Computed values

Compound	Method	Density of states effective mass for electrons [m0]	Effective DOS Nc (T = 300 K) [cm⁻³]	gap to the next-higher conduction band in the same spin channel [eV]	E_CBM(opposite spin) − E_CBM [eV]	Hole density-of-states effective mass [m0]	VB effective density of states at room temperature [cm⁻³]
europium chlorapatite (Eu5P3O12Cl)	r²SCAN	0.32	4.6e+18	0.36	0.45	26	3.2e+21